{"formula": "InAl7N8", "sg": "Cm, #8", "case": "Al-site B, an ordered alloy, on the 4b site with 4 N neighbours at a mean 1.89 Å", "xc": "r2SCAN with HSE06 band edges", "highest stable charge state [e]": 1, "lowest stable charge state [e]": 0.00}